DFT results

According to r2SCAN+D4, TeSe2 (space group P-3m1) (orbitals: Se Te) has a computed band gap of a free layer of 0.67 eV.